Mg2ZnO3(010) (space group Cmmm, No. 65), 12.7 Å thick film by HSE06 -> ionization potential (IP) 5.24 eV
Bi2S2Se (space group Immm), (010) surface, 13.8 Å film by HSE06 -> ionization potential (IP) 5.67 eV
InCu3O2(110) (space group Cmce, No. 64), 9.2 Å thick film by PBEsol -> ionization potential (IP) 4.70 eV
Na2PtI6 (space group R-3, No. 148), two-dimensional crystal, layer number N = 1 by r2SCAN+D3(BJ) -> ionization potential (IP) 6.60 eV
CaBe2P2(11-20) (space group P-3m1, No. 164), 9.3 Å thick film by mTASK -> ionization potential (IP) 3.96 eV
BiGaO3(11-20) (space group R-3, No. 148), 7.8 Å thick film by PBEsol -> ionization potential (IP) 6.09 eV
chalcopyrite GaAlAs2 (space group I-42d), (110) surface, 18.0 Å film by r²SCAN -> ionization potential (IP) 5.38 eV
AgZnInTe3(010) (space group Cm, No. 8), 8.9 Å thick film by PBEsol -> ionization potential (IP) 5.07 eV